DFT results

| Compound | Symmetry | System | Functional | Remark | Result |
|---|---|---|---|---|---|
| ordered In0.5Ga0.5As | - | recoiling As atom, CuAu-ordered zinc blende structure, bonded to 2 Ga and 2 In, 144-atom cell at 0 K, kicked about 3° off [1-11], 5° from pointing at a bonded neighbour, on a line that passes 0.2 Å from the Ga atom 2.5 Å ahead | r2SCAN molecular dynamics | - | peak displacement of the struck atom (6.91 eV recoil) 0.83 Å; peak displacement of the struck atom (8.29 eV recoil) 0.88 Å; peak displacement of the struck atom (9.09 eV recoil) 1.37 Å; peak displacement of the struck atom (9.95 eV recoil) 0.93 Å |
| Ni at the Σ5 (310)[001] symmetric tilt grain boundary in fcc Al | - | interstitial, 3.96 solute atoms per nm² | r2SCAN | - | minimum Ni–Al separation 2.37 Å; GB expansion along the plane normal, referenced to the clean GB 0.22 Å |
| single platinum adatom at an A-type step, with its square microfacet, on Mg(0001) | - | - | RPBE | the same calculation in r2SCAN+rVV10 missed its lab check on barriers; the adatom is metastable, as it's lower once it enters or rearranges the surface; it may sink or react before it hops | upper-terrace surface diffusion activation energy, hop mechanism 0.204 eV; activation energy for adatom hopping along the foot of the step 0.761 eV |
| CuBe | Pm-3m | in shear on (112) along [-1-11], other stresses relaxed | r2SCAN | - | separation of the neighboring copper atoms pulled apart most when sheared to 14% strain 2.923 Å; separation of the neighboring copper atoms pulled apart most when sheared to 17.5% strain 2.988 Å; separation of the neighboring copper atoms pulled apart most when sheared to 21% strain 3.052 Å |